{"formula": "trigonal Zn₂SrF₆", "sg": "P3̄1m", "xc": "r2SCAN", "shear modulus [GPa]": 26, "Young's modulus [GPa]": 71}
{"formula": "monoclinic Hf₂N₂Po", "sg": "P2₁/m", "xc": "r2SCAN", "shear modulus [GPa]": 30, "Young's modulus [GPa]": 83}
{"formula": "BaAl2O4", "sg": "P6322", "xc": "r2SCAN", "shear modulus [GPa]": 40, "Young's modulus [GPa]": 105}
{"formula": "FeSi-type AlPt", "xc": "r2SCAN", "shear modulus [GPa]": 83, "Young's modulus [GPa]": 219}
{"formula": "monoclinic Sn₃Cd₄PbLi₈Te₁₆", "sg": "Pm", "xc": "r²SCAN+rVV10", "shear modulus [GPa]": 10, "Young's modulus [GPa]": 27}
{"formula": "monoclinic AgBO₂", "sg": "P2₁/c", "xc": "r2SCAN", "shear modulus [GPa]": 14, "Young's modulus [GPa]": 36}
{"formula": "Sr5Ti2O9", "sg": "I4/mmm", "xc": "r²SCAN+U", "shear modulus [GPa]": 80, "Young's modulus [GPa]": 200}
{"formula": "monoclinic NbAlCl₈", "sg": "C2/c", "xc": "r²SCAN+rVV10", "shear modulus [GPa]": 10, "Young's modulus [GPa]": 26}
{"formula": "monoclinic SrC₂", "xc": "r²SCAN+rVV10", "shear modulus [GPa]": 17, "Young's modulus [GPa]": 46}
{"formula": "hexagonal Bi₂Au₂LaCs", "sg": "P6₃/mmc", "xc": "r2SCAN", "shear modulus [GPa]": 17, "Young's modulus [GPa]": 44}
{"formula": "HfZn2Al", "sg": "P4/mmm", "xc": "r2SCAN", "shear modulus [GPa]": 80, "Young's modulus [GPa]": 195}
{"formula": "Rh2O3(II)-type In₂O₃", "xc": "r2SCAN", "shear modulus [GPa]": 75, "Young's modulus [GPa]": 198, "experimental value": "In2O3 (phase not stated): Young's modulus = 160.03 GPa (film, 298 K, crystallised by plasma bombardment at -800 V bias, on glass, 30 nm indentation depth, nanoindentation)"}